With r2SCAN, we obtain for interstitial O in a non-crystalline In-Ga-Zn mixed oxide (In:Ga:Zn = 5:1:6 by moles of metal) (at a site where it rests at charge 0 as a peroxide ion, with O bonded to Ga at 1.88 Å, In at 2.37 Å, and O bonded to Zn at 2.01 Å, Zn at 2.12 Å, In at 2.36 Å, Fermi level at the conduction band minimum, against ½O2) (remark: a learned potential made the glass; not checked against measurements, and a related check on crystals missed; one site in one model; includes a lasting rearrangement of the glass) a formation energy in charge state -2 of -0.52 eV.
With PBEsol, we obtain for the band of the Si-O stretch of OH bonded to Si (mixed with the motion of the slab's own bonds; the highest in wavenumber of 3 such; one mode per cell) at the reacting site after the step O-H* + SiPh(OMe)3 → O-SiPh(OMe)2* + MeOH on (101) surface of α-cristobalite SiO2 with 4.9 Q³ silanols/nm² (cell area 1.6 nm²) (remark: another conformer than in r2SCAN+rVV10; the product may have lower forms) a mean length of the bonds involved in the stretch of 1.612 angstrom.
With PBEsol, we obtain for Br at the Cu/TiN coincidence phase boundary with (111) planes facing each other and N-terminated TiN (area per solute 0.66 nm², supercell with 4:3 surface cells, rotation angle 30°, in-plane strains in TiN of -2.4% and -2.4%) (remark: the same calculation in r2SCAN missed its lab check; an idealized interface, with no sites tried inside the TiN) a Rice-Wang strengthening energy per solute atom (positive = strengthening, negative = embrittling), solute remaining on the TiN surface of -3.18 eV.
Calculations on interstitial H in ZrSiO4 (I41/amd) (net spin 1 μB at charge 0 and 0 μB at charge -1, in a metastable form at charge 0) with HSE06 + one-dimensional multiphonon theory (remark: one charge is never the lowest (negative U); one vibration describes it poorly; such values missed their lab check badly, and real capture can be far faster) yield a σ_n (direct multiphonon, 300 K, q = 0) of 1.7e-15 cm², a σ_n (direct multiphonon, 150 K, q = 0) of 1.7e-15 cm², a σ_n (direct multiphonon, 450 K, q = 0) of 1.9e-15 cm², a nonradiative electron capture coefficient at 300 K, direct multiphonon emission, for a center initially in charge state 0 of 9.5e-09 cm³/s and a thermal activation energy of σ_n near 300 K, electron capture at q = 0 of 0.01 eV.
Calculations on an Ag atom occupying an In lattice site (Ag_In) in indium monophosphide (InP) (total magnetic moment 1 μB for q = -1 and 0 μB for q = -2) with HSE06 (remark: from an extrapolated curve; such barriers missed their lab check, and real ones can be far lower) yield a classical hole-capture energy barrier from the crossing of the configuration-coordinate curves, initial charge -2 of 0.64 eV.
With rev-vdW-DF2, we obtain for the band of the bend of SH bonded to Ge and Hf (the higher in wavenumber of 2 such; one mode per cell) at the reacting site after the step S-H* + HfCl4 → S-HfCl3* + HCl on (2×1)-reconstructed Ge(100) surface with each dimer capped by one SH and one H and all SH on the same side of the row (cell area 1.3 nm²) (remark: not checked against measurements; the product may have lower forms) an IR intensity per cell from the dynamic dipole normal to the surface of 0.0 km/mol.
Calculations on substitutional Ge (Ge_Re) in rhenium (Re) (No. 194) with RPBE on r2SCAN geometries (remark: not checked against measurements) yield a solution energy of Ge relative to bulk Ge of 0.66 eV.
Calculations on an O atom (bonded to 4 In at 2.05 to 2.30 Å) in amorphous In-Zn oxide (In:Zn = 2:1) (defect-free, quenched sample 3) with LAK on r2SCAN geometries (remark: such values missed their lab check; a learned potential made the glass) yield a ¹⁷O quadrupole coupling constant (C_Q) of -3.71 MHz.
Calculations on the aqueous cleavage of the Si-O bond of SiF3-OSiH3 (a cluster model of SiO2) by acid hydrolysis with H3O⁺ (4 further explicit waters, etchant at 1 mol/L, associative path) with ωB97M-V/SMD//B3LYP-D4 (remark: this method missed its lab check; probably too high, as the hydronium must stay beside the bond) yield a gas-phase electronic contribution to ΔG‡ at 25 °C of 28.7 kJ/mol, a continuum solvation contribution to the Gibbs energy of activation at 25 °C of -22.7 kJ/mol, a ZPE correction to the activation free energy at 25 °C of -3.7 kJ/mol, a thermal contribution to the activation enthalpy (excluding zero-point energy) at 25 °C of -1.6 kJ/mol and a −TΔS contribution to ΔG‡ at 25 °C of 55.1 kJ/mol.
Calculations on splitting of CH3N(C)CH2CN(CH)CH3* into co-products CH3N(C)CH2CNCH3* and CH* on the (0001) face of cobalt with RPBE//rev-vdW-DF2 yield an activation energy from the adsorbed reactant of 0.56 eV.
Calculations on the reaction N-H* + B(OMe)3 → N-B(OMe)2* + MeOH (first ligand exchange) on NH2/NH-terminated β-Si3N4(0001) (6.0 and 6.0 nm⁻², respectively) (1.50 nm² supercell) with HSE06-D3(BJ)//r2SCAN+rVV10 (remark: r2SCAN+rVV10 missed its lab check on barriers) yield an energy barrier relative to the adsorbed reactants of 1.19 eV, an E_TS relative to the separated reactants of 0.62 eV, a ΔE‡_rev (adsorbed products → TS) of 0.89 eV and a largest energy rise from any state to any later state along the reaction coordinate, including product desorption of 1.19 eV.
Calculations on an O dangling bond (backed by two Hf) near the interface of amorphous HfO2 on monolayer WS2 (1.5 Å into the amorphous HfO2 from interface 2) with HISS (remark: one site in one model; shallow levels aren't counted) yield an energetically favoured charge state with the Fermi level at the valence-band maximum of single-layer WS2 of 1 e and an equilibrium charge state (E_F at the 1L-WS2 CBM) of -1 e.